Calculated properties

## monoclinic Pd2Co5 [C2/m, No. 12]
r2SCAN results
N(E) within ~0.2 eV of EF: 0.796 states/eV per atom
spin polarization ratio near the Fermi energy: -66.18 %
largest local spin magnetic moment μ_spin: 2.091 Bohr magnetons

## trigonal Cu3Ni4Co (11-20) [P3m1, No. 156], thickness t = 6.2 Å
r2SCAN results
remark: doubtful: it includes the strain energy of another functional's geometry
γ_surf: 2.20 J m⁻²

## orthorhombic Ag3PTe4 (110) [Pmn21, No. 31], thickness t = 11.3 Å
r2SCAN results
γ_surf: 0.09 J m⁻²

## Ba2MgAu4Zn3 [P-4m2], neutral Zn vacancy (4-fold site), 30-atom cell, from the pure elements
HSE06 results
remark: doubtful: it includes the strain energy of another functional's geometry
defect formation enthalpy ΔHf: 0.84 eV

## monoclinic W2Cr3 [C2/m, No. 12]
HSE06 results
calculated VBM–CBM gap: 0.00 eV

## Ca2La2AlGaS8 [Pm]
PBEsol results
V/N: 22.6 A^3/atom

## orthorhombic TlBr (thallium bromide) [Cmcm, No. 63], free-standing 2D crystal, 1L
LDA results
remark: doubtful: it includes the strain energy of another functional's geometry
E_f: -0.85 eV atom⁻¹

## hexagonal PtCaGe (10-10) [P-62m, No. 189], thickness t = 18.2 Å
rev-vdW-DF2 results
workfunction: 3.02 eV